Simulation summary

[DD-RSH-CAM] FeSi-type RuSi in P213, Se on Si's site: nearest-neighbour Se–Ru distance, charge state +2 = 2.38 Å, magnitude of the Se displacement from its lattice site for defect charge +2 = 0.02 Å, nearest-neighbour Se–Ru distance, charge state +1 = 2.38 Å, magnitude of the Se displacement from its lattice site for defect charge +1 = 0.02 Å